DFT results

[r2SCAN on r2SCAN+rVV10 geometries] β-Si3N4(0001) with 6.0 NH2 and 6.0 NH per nm², Hf atom (bonded to 4 Cl, and to N of the surface) of intact adsorbed HfCl4, coverage 0.67 per nm²: Bader charge of Hf (ground state) = 2.39 e
[DFT-r2SCAN] HfZrO4 (hafnium zirconate) (Pc), V_Zr, ferroelectric orthorhombic phase with alternating (001) planes of Hf and Zr, q = -4: Bader charge of Hf (mean over 2 atoms 3.4 Å from the defect's centre) = 2.63 e, Bader charge of Zr (mean over 2 atoms 3.5 Å from the defect's centre) = 2.65 e, Bader charge of O (mean over 2 atoms 3.5 Å from the defect's centre) = -1.33 e, Bader charge of Zr (one atom 3.7 Å from the defect's centre) = 2.62 e
[DFT-r2SCAN] monoclinic HfO2 (P21/c), Pd on Hf's site, charge -2, atom: Hf with 7 O at 1.95 to 2.28 Å, 4.0 Å from the defect: Bader charge of Hf (ground state) = 2.62 e, change in the Bader charge of Hf (from the perfect crystal) = -0.03 e
[r2SCAN on r2SCAN+rVV10 geometries] bare (110) surface of rutile SnO2, Hf atom (in Cl3Hf; bonded to 3 Cl, and to 3 O of the surface) of the adsorbed product of the step HfCl4 → HfCl3* + Cl*, surface concentration Γ = 0.78 nm⁻² (remark: the product may have lower forms): Bader charge of Hf (ground state) = 2.49 e, Bader charge of Hf (with the core hole, counting its charge) = 2.55 e, adsorbate's gain of Bader electrons with the core hole (which overstates the charge transfer) = 0.49
[r2SCAN on r2SCAN+rVV10 geometries] SiO2(0001) (α-quartz, 9.7 geminal silanols/nm²), Hf atom (in C11H25HfN3; bonded to 3 N and 5 C, and to O of the surface) of reacted HfCp(NMe2)3 (turned into C11H25HfN3 (with H2 from the slab, on O)), surface concentration Γ = 0.70 nm⁻² (remark: other products may be lower): Bader charge of Hf (ground state) = 2.38 e, Bader charge of Hf (with the core hole, counting its charge) = 2.35 e, adsorbate's gain of Bader electrons with the core hole (which overstates the charge transfer) = 0.21
[DFT-r2SCAN] monoclinic HfO2(010) between Mo(110) electrodes with 5.6 more O per nm², Hf atom (bonded to 7 O at 2.03 to 2.25 Å; 5.3 Å into the monoclinic HfO2(010) from the electrode's outer plane) in a stack (remark: one small model of the interface): Bader charge of Hf (ground state) = 2.72 e
[DFT-r2SCAN] m-HfO2(010) with TiN(001) top and bottom electrodes and 7.5 additional O atoms per nm², Hf atom (bonded to 7 O at 2.08 to 2.26 Å; 5.5 Å into the monoclinic HfO2(010) from the electrode's outer plane) in a stack (remark: one small model of the interface): Bader charge of Hf (ground state) = 2.74 e, gain of electrons on the atom with a core hole (in the bands within about 1 eV of the Fermi level) = 0.30
[r2SCAN+rVV10] single Hf atom on free-standing graphene with a C monovacancy whose 3 edge atoms are substituted by N, as adsorbed: Bader charge of Hf = 1.58 e, shortest Hf-N distance = 2.01 Å